1. cyclic CH(O)CH₂CH₂CHCHCH₂CH₂CH adsorbed on the Cu(111) surface: rev-vdW-DF2 minimum adsorbate–surface O–Cu distance 1.98 Å, minimum adsorbate–surface C–Cu distance 2.06 Å, r(O–C) within the adsorbate 1.46 Å, maximum C-C bond length within the adsorbate 1.55 Å